Calculated properties

[r²SCAN, averaged at 300 K] MgO6Si2Zn (C2/c): mean hole mass = 3.36 mₑ